{"compound": "Be1 Te2 Zn1", "space_group": "Cm, monoclinic", "system": "(010)-oriented surface, 8.2 Å thick film", "method": "HISS", "IP [eV]": 6.05}
{"compound": "Ag2 Au6 Zn3", "space_group": "C2/m, monoclinic", "method": "r2SCAN+D4+SOC", "formation energy from the elements [eV atom⁻¹]": -0.15}
{"compound": "Mg4 S1 Te4 Zn1", "space_group": "P1, triclinic", "method": "HSE06", "formation energy from the elements [eV atom⁻¹]": -1.02}
{"compound": "C1 N1 Nb1 Ti1", "space_group": "I4_1md, tetragonal", "system": "(110)-oriented surface, 6.1 Å thick film", "method": "r2SCAN+SOC", "average DOS within approximately ±0.2 eV of the Fermi level [states/eV per atom]": 0.429}